DFT results

According to r2SCAN+rVV10, a 6-layer WS2 multilayer with the stacking sequence AbA CaC AbA CaC AbA BcB (sites lettered from the bottom, anions in capitals) (remark: not checked against measurements) has a difference in mean electrostatic potential at the atomic sites (layer 5 minus layer 4, counted from the bottom) of -55.1 mV, an electron transfer into layer 5 from the underlying layer 4 of 1.71 ×10¹² cm⁻², a difference in mean electrostatic potential at the atomic sites (layer 6 minus layer 5, counted from the bottom) of -60.5 mV and an electron transfer into layer 6 from the underlying layer 5 of 1.70 ×10¹² cm⁻².